First-principles data

Within PBEsol, N substituting for O (next to 2 Ru) in RuWO5 [Pmma] (1 in 20) is found to have a substitution energy of 2.52 eV.